{"compound": "(101̄0) C2 Hf1 Mo1 surface", "space_group": "P6₃/mmc", "method": "r²SCAN", "γ_surf [J/m²]": 2.94}